Within PBEsol, a (1 3 3)-oriented Zr₆AgAu₂ surface (Fmmm) is found to have a γ_surf of 1.6 J m⁻². Within r²SCAN, a (1 0 0)-oriented Ca₁₅Sc(BO₃)(SeO₃)₁₅ surface (P1) is found to have a γ_surf of 0.3 J m⁻². Within r2SCAN+rVV10, a (0 1 0)-oriented Bi₂₃MoSbAs₇Te₂₄ surface (Cm) is found to have a γ_surf of 0.5 J m⁻². The (331) surface of PbMg7S8 (F-43m) was studied in r²SCAN (remark: may be polar), where its γ_surf equals 0.6 J m⁻². The (131) surface of Re2N3 (Cmcm) was studied in r²SCAN, where its γ_surf equals 0.8 J m⁻². The (211) surface of Y2Ni2O7 (Fd-3m) (no spin) was studied in r²SCAN, where its γ_surf equals 1.7 J m⁻². a (1 0 1)-oriented AgAu₂TaSe₄ surface (P4̄2m) was studied in r2SCAN+rVV10 (remark: perhaps lowered by a distortion), where its γ_surf equals 0.5 J m⁻². The (1 3 0) facet of coesite (SiO₂) (C2/c) was studied in r²SCAN, where its γ_surf equals 2.1 J m⁻². Experiment gives SiO2 (amorphous) a mean surface energy of 0.259 J/m² (296 K, heat of solution). a (2 1 0)-oriented cubic NaWO₃ surface was studied in r²SCAN, where its γ_surf equals 1.4 J m⁻². a (011̄5)-oriented Sc₄Al₂N₃ surface (P3̄m1) was studied in r²SCAN, where its γ_surf equals 1.4 J m⁻². Within r²SCAN, a (1 0 0)-oriented spinel MgGa₂O₄ surface (Fd3̄m) (remark: may be polar) is found to have a γ_surf of 2.1 J m⁻². a (1 0 1)-oriented ordered NaMg₂In₀.₈Ga₀.₂Te₄ surface (P2₁) was studied in r2SCAN+rVV10, where its γ_surf equals 0.4 J m⁻². Within r²SCAN, a (101̄0)-oriented Ho₂ScHfRe₆Os₂ surface (P3m1) is found to have a γ_surf of 2.5 J m⁻². Within r2SCAN+rVV10, a (0001)-oriented KTaWMoSe₆ surface (P6̄) is found to have a γ_surf of 0.3 J m⁻². Within r²SCAN, the (001) surface of Zn5Ga16Sn3SbAs23 (P1) is found to have a γ_surf of 0.5 J m⁻². The (01-1) surface of Na2MoO4 (P-1) was studied in r²SCAN, where its γ_surf equals 0.4 J m⁻².